SnNi₂BaSb [P4/nmm] was studied in r²SCAN, where its occupation n_5p per Ba atom equals 6.0, its centroid of the occupied Ba 5p PDOS (EF = 0) equals -13.18 eV, its occupation n_3d per Ni atom equals 9.0, its centroid of the occupied Ni 3d PDOS (EF = 0) equals -1.53 eV, its occupation n_5s per Sn atom equals 1.5 and its centroid of the occupied Sn 5s PDOS (EF = 0) equals -7.37 eV.

Within r²SCAN, IrBa₂Si [P3̄m1] is found to have an occupation n_5p per Ba atom of 6.0, a centroid of the occupied Ba 5p PDOS (EF = 0) of -14.20 eV, an occupation n_5d per Ir atom of 8.5, a centroid of the occupied Ir 5d PDOS (EF = 0) of -2.49 eV, an occupation n_3p per Si atom of 3.5 and a centroid of the occupied Si 3p PDOS (EF = 0) of -2.54 eV.

ZnPt₅Mg₂B₂ [P4/mbm] was studied in r²SCAN, where its occupation n_5d per Pt atom equals 9.0, its centroid of the occupied Pt 5d PDOS (EF = 0) equals -4.42 eV, its occupation n_3d per Zn atom equals 9.9, its centroid of the occupied Zn 3d PDOS (EF = 0) equals -7.81 eV, its occupation n_2p per B atom equals 2.7 and its centroid of the occupied B 2p PDOS (EF = 0) equals -5.70 eV.

AuInTe2 [P-4m2] was studied in r²SCAN+rVV10, where its atomic volume equals 32.8 A^3/atom.